Task: estimate the r2SCAN result for Ru-99 Mossbauer data on ScRuSb$_{2}$ (scandium ruthenium antimonide) (No. 129).
Answer: isomer shift against Ru metal (Ru) -0.55 mm/s, quadrupole coupling (Ru) 0.02 mm/s, field gradient Vzz (Ru) 0.26 ×10²¹ V/m² and field gradient's asymmetry (Ru) 0.00

Task: estimate the r2SCAN result for Ru-99 Mossbauer data on intermetallic TaNbMnRu (No. 99).
Answer: isomer shift against Ru metal (Ru) 0.01 mm/s, quadrupole coupling (Ru) 0.05 mm/s, field gradient Vzz (Ru) 0.58 ×10²¹ V/m² and field gradient's asymmetry (Ru) 0.00

Q: What does r2SCAN give for Ru-99 Mossbauer data on intermetallic ScRuPdGa (No. 216)?
A: The isomer shift against Ru metal (Ru) is -0.57 mm/s and the quadrupole coupling (Ru) is 0.00 mm/s.

Task: estimate the r2SCAN result for Ru-99 Mossbauer data on NaLuRuH$_{6}$ (sodium lutetium ruthenium hydride) (No. 216).
Answer: isomer shift against Ru metal (Ru) -0.08 mm/s and quadrupole coupling (Ru) 0.00 mm/s

Task: estimate the r2SCAN result for Ru-99 Mossbauer data on intermetallic Ta$_{2}$NbRu (No. 225).
Answer: isomer shift against Ru metal (Ru) 0.04 mm/s and quadrupole coupling (Ru) 0.00 mm/s

Q: What does r2SCAN give for Ru-99 Mossbauer data on Sc$_{2}$RuGe$_{2}$ (scandium ruthenium germanide) (No. 12)?
A: The isomer shift against Ru metal (Ru) is -0.34 mm/s, the quadrupole coupling (Ru) is 0.39 mm/s, the field gradient Vzz (Ru) is 5.04 ×10²¹ V/m² and the field gradient's asymmetry (Ru) is 0.67.

Q: What does r2SCAN give for the 99Ru Mössbauer spectrum of LaNi2RuGa4 (R-3m)?
A: The isomer shift against Ru metal (Ru) is -0.51 mm/s, the quadrupole coupling (Ru) is -0.13 mm/s, the field gradient Vzz (Ru) is -1.67 ×10²¹ V/m² and the field gradient's asymmetry (Ru) is 0.00.

Q: What does r2SCAN give for the 99Ru Mössbauer spectrum of Mg2RuZn3 (R-3m)?
A: The isomer shift against Ru metal (Ru) is -0.43 mm/s, the quadrupole coupling (Ru) is -0.34 mm/s, the field gradient Vzz (Ru) is -4.39 ×10²¹ V/m² and the field gradient's asymmetry (Ru) is 0.00.

Task: estimate the r2SCAN result for Ru-99 Mossbauer data on intermetallic Mg$_{8}$RuIr$_{2}$ (No. 71).
Answer: isomer shift against Ru metal (Ru) -0.48 mm/s, quadrupole coupling (Ru) -0.28 mm/s, field gradient Vzz (Ru) -3.67 ×10²¹ V/m² and field gradient's asymmetry (Ru) 0.79

Task: estimate the r2SCAN result for Ru-99 Mossbauer data on intermetallic V$_{6}$MoRu (No. 38).
Answer: isomer shift against Ru metal (Ru) 0.28 mm/s, quadrupole coupling (Ru) 0.14 mm/s, field gradient Vzz (Ru) 1.77 ×10²¹ V/m² and field gradient's asymmetry (Ru) 0.80

Task: estimate the r2SCAN result for the 99Ru Mössbauer parameters of CrLaP2Ru (I-4m2, #119).
Answer: isomer shift against Ru metal (Ru) -0.36 mm/s, quadrupole coupling (Ru) 0.31 mm/s, field gradient Vzz (Ru) 3.94 ×10²¹ V/m² and field gradient's asymmetry (Ru) 0.00

Q: What does r2SCAN give for the 99Ru Mössbauer spectrum of TaRu3 (Pm-3m)?
A: The isomer shift against Ru metal (Ru) is 0.04 mm/s, the quadrupole coupling (Ru) is -0.01 mm/s, the field gradient Vzz (Ru) is -0.165 ×10²¹ V/m² and the field gradient's asymmetry (Ru) is 0.00.

Task: estimate the r2SCAN result for the 99Ru Mössbauer spectrum of TiVRu2 (P4/mmm).
Answer: isomer shift against Ru metal (Ru) 0.05 mm/s, quadrupole coupling (Ru) 0.16 mm/s, field gradient Vzz (Ru) 2.01 ×10²¹ V/m² and field gradient's asymmetry (Ru) 0.14

Task: estimate the r2SCAN result for Ru-99 Mossbauer data on intermetallic YRuZn$_{2}$ (No. 11).
Answer: isomer shift against Ru metal (Ru) -0.25 mm/s, quadrupole coupling (Ru) 0.88 mm/s, field gradient Vzz (Ru) 11.3 ×10²¹ V/m² and field gradient's asymmetry (Ru) 0.36

Task: estimate the r2SCAN result for the 99Ru Mössbauer spectrum of Y3Ru2Ga (P4/mmm).
Answer: isomer shift against Ru metal (Ru) -0.16 mm/s, quadrupole coupling (Ru) 0.13 mm/s, field gradient Vzz (Ru) 1.63 ×10²¹ V/m² and field gradient's asymmetry (Ru) 0.00

Task: estimate the r2SCAN result for the 99Ru Mössbauer spectrum of Mg8RuGa2 (C2/m).
Answer: isomer shift against Ru metal (Ru) -0.41 mm/s, quadrupole coupling (Ru) -0.26 mm/s, field gradient Vzz (Ru) -3.37 ×10²¹ V/m² and field gradient's asymmetry (Ru) 0.77

Q: What does r2SCAN give for the 99Ru Mössbauer spectrum of Ce2YRu2 (C2/c)?
A: The isomer shift against Ru metal (Ru) is -0.08 mm/s, the quadrupole coupling (Ru) is 1.18 mm/s, the field gradient Vzz (Ru) is 15.3 ×10²¹ V/m² and the field gradient's asymmetry (Ru) is 0.84.

Q: What does r2SCAN give for Ru-99 Mossbauer data on intermetallic Sc$_{3}$Ru (No. 63)?
A: The isomer shift against Ru metal (Ru) is 0.29 mm/s, the quadrupole coupling (Ru) is 0.32 mm/s, the field gradient Vzz (Ru) is 4.14 ×10²¹ V/m² and the field gradient's asymmetry (Ru) is 0.41.

Q: What does r2SCAN give for Ru-99 Mossbauer data on intermetallic HfTa$_{2}$Ru (No. 71)?
A: The isomer shift against Ru metal (Ru) is -0.03 mm/s, the quadrupole coupling (Ru) is 0.41 mm/s, the field gradient Vzz (Ru) is 5.30 ×10²¹ V/m² and the field gradient's asymmetry (Ru) is 0.95.

Q: What does r2SCAN give for Ru-99 Mossbauer data on NiRuTe$_{4}$ (nickel ruthenium telluride) (No. 14)?
A: The isomer shift against Ru metal (Ru) is -0.61 mm/s, the quadrupole coupling (Ru) is -0.36 mm/s, the field gradient Vzz (Ru) is -4.68 ×10²¹ V/m² and the field gradient's asymmetry (Ru) is 0.20.

Task: estimate the r2SCAN result for the 99Ru Mössbauer spectrum of Sc2RuPtGa4 (Amm2).
Answer: isomer shift against Ru metal (Ru) -0.28 mm/s, quadrupole coupling (Ru) 0.13 mm/s, field gradient Vzz (Ru) 1.69 ×10²¹ V/m² and field gradient's asymmetry (Ru) 0.42

Task: estimate the r2SCAN result for Ru-99 Mossbauer data on intermetallic Zr$_{2}$RuZn$_{3}$ (No. 166).
Answer: isomer shift against Ru metal (Ru) -0.21 mm/s, quadrupole coupling (Ru) 0.36 mm/s, field gradient Vzz (Ru) 4.59 ×10²¹ V/m² and field gradient's asymmetry (Ru) 0.00

Q: What does r2SCAN give for Ru-99 Mossbauer data on intermetallic YRuGa$_{5}$ (No. 123)?
A: The isomer shift against Ru metal (Ru) is -0.34 mm/s and the quadrupole coupling (Ru) is 0.02 mm/s.

Q: What does r2SCAN give for Ru-99 Mossbauer data on intermetallic BaRuIn$_{4}$ (No. 51)?
A: The isomer shift against Ru metal (Ru) is -0.57 mm/s, the quadrupole coupling (Ru) is 0.13 mm/s, the field gradient Vzz (Ru) is 1.73 ×10²¹ V/m² and the field gradient's asymmetry (Ru) is 0.67.